Computed values

DFT (PBEsol) predicts that BiLa₂K₂Sb in Imm2, No. 44 (superlattice with 1/1 periodicity) has a calculated density of 5.356 g/cm^3, an average nearest-neighbor distance of 3.329 Å, an a of 4.690 Å, a unit-cell parameter b of 5.131 Å, a cell length c of 17.69 Å and a mean interatomic distance between bismuth and its 9 nearest neighbouring atoms of 3.457 Å.
r2SCAN meta-GGA gives SiGeO4 in F-43m (1 + 1 superlattice) a calculated density of 2.431 g/cm^3, an average nearest-neighbor distance of 1.623 Å, an a of 7.664 Å, a mean interatomic distance between silicon and its 4 nearest neighbouring atoms of 1.604 Å and a mean interatomic distance between germanium and its 4 nearest neighbouring atoms of 1.714 Å.
DFT (PBE) predicts that L10 AgPd in P4/mmm (1 + 1 superlattice) has a calculated density of 10.82 g/cm^3, an average nearest-neighbor distance of 2.839 Å, an a of 2.839 Å, a cell length c of 4.080 Å, a mean interatomic distance between silver and its 12 nearest neighbouring atoms of 2.855 Å and a mean interatomic distance between palladium and its 12 nearest neighbouring atoms of 2.855 Å.
DFT (PBEsol) predicts that rock-salt CrN in Fm-3m (remark: not the ground state) has a calculated density of 6.600 g/cm^3, an average nearest-neighbor distance of 2.025 Å, an a of 4.050 Å and a mean interatomic distance between chromium and its 6 nearest neighbouring atoms of 2.025 Å. As measured, it has a density of 6.14 g/cm³ (cubic, theoretical) and a = 4.15 Å (B1-NaCl, bulk).
r2SCAN meta-GGA gives Nb2CN in P-6m2 (3 + 3 superlattice) a calculated density of 7.853 g/cm^3, an average nearest-neighbor distance of 2.226 Å, an a of 3.004 Å, a cell length c of 17.19 Å, a mean interatomic distance between nitrogen and its 6 nearest neighbouring atoms of 2.252 Å and a mean interatomic distance between carbon and its 6 nearest neighbouring atoms of 2.248 Å.
r2SCAN+rVV10 predicts that Sn₂Ge₂Se₂TeS in Pm, No. 6 (superlattice with 1/1 periodicity) has a calculated density of 5.595 g/cm^3, an average nearest-neighbor distance of 2.632 Å, an a of 4.590 Å, a unit-cell parameter b of 3.992 Å, a cell length c of 11.34 Å and a conventional unit cell angle β of 90.32 deg.
DFT (PBE) predicts that rhombohedral AlBiO₃ in R3c, No. 161 has a calculated density of 8.255 g/cm^3, an average nearest-neighbor distance of 1.985 Å, an a of 5.421 Å, a cell length c of 13.46 Å and a mean interatomic distance between aluminum and its 6 nearest neighbouring atoms of 1.947 Å. Experimentally, AlBiO3 (R3c) has a density of 8.201 g/cm³ (perovskite, from unit-cell volume) and a = 5.375, c = 13.393 Å (trigonal).
DFT (PBEsol) gives Nb₂NO in R-3m, No. 166 a calculated density of 8.197 g/cm^3, an average nearest-neighbor distance of 2.180 Å, an a of 3.231 Å, a cell length c of 14.51 Å and a mean interatomic distance between nitrogen and its 6 nearest neighbouring atoms of 2.132 Å.